Compound & Space group & Functional & net magnetic moment μ [μB per atom] \\
\hline
Ti2CoPd5 & Pmmm & r2SCAN meta-GGA & 0.1 \\
MgSi20As24 & C2/m & r2SCAN+rVV10 & 0.0 \\
GeS2 & I41/a & HSE06 hybrid DFT & 0.0 \\
CuAl3O6 & P-1 & r2SCAN meta-GGA & 0.0 \\